Simulation summary

formula  space group  system  method  configurational energy (R3 ordering taken as zero) [meV atom⁻¹]
ordered Al₁.₅Ga₀.₅O₃  #148  R-3 chemical order, 29% hetero-pairs  MACE-MPA-0 (machine-learned potential)  2.713